Computed values

Task: estimate the revTPSS result for NaBa2Sr2B3N6 (space group Fmmm).
Answer: calculated band gap 2.17 eV

Task: estimate the N12 result for rhombohedral Y2AlCo3 (space group R-3m, No. 166) (on the lattice of Y2FeCo3).
Answer: density of electronic states g(E) within roughly 0.2 eV on either side of the Fermi level 0.955 states/eV per atom

Task: estimate the MACE-MPA-0 (machine-learned potential) result for Pb3S2Te (space group P-3m1) (P3m1 order with 33% unlike pairs).
Answer: formation enthalpy -0.49 eV per atom

Task: estimate the PET-OMAD-S (machine-learned potential) result for SrCuZnAs2 (space group C2).
Answer: G_VRH 22.79 GPa, Young's modulus E in the Hill approximation 60.84 GPa, highest Gamma-point phonon wavenumber of the calculated cell 212.0 cm⁻¹, ΔE relative to the I-4m2 configuration 1.653 meV/atom, νH 0.335 and longitudinal wave velocity of the polycrystalline aggregate 3.861 km s⁻¹

Q: What does MACE-MPA-0 (machine-learned potential) give for rhombohedral barium bismuthate (space group R-3, No. 148)?
A: The total energy with respect to the C2/m structure is -0.27 meV/atom.

Q: What does r2SCAN meta-GGA give for monoclinic La4IrRh3Au2 (space group Cm, No. 8) (+1.5% uniaxial strain along [100])?
A: The longest La–X distance (X = first-shell neighbor) is 3.491 Å and the mean lateral strain ε_lat is -0.521 %.

Task: estimate the DFT (PBEsol) result for WNi4Ag3 (space group I4/mmm).
Answer: C33 215.8 GPa, C44 101.2 GPa, νH 0.330, longitudinal wave velocity of the polycrystalline aggregate 4.894 km s⁻¹, transverse elastic wave velocity in the polycrystal 2.466 km s⁻¹ and θD from elastic constants 347.4 K

Q: What does DFT (PBEsol) give for MnPd4Au (space group P-1)?
A: The density of electronic states g(E) within roughly 0.4 eV on either side of the Fermi level is 0.882 states/eV per atom and the highest spin magnetic moment among all atomic sites is 3.924 μ_B.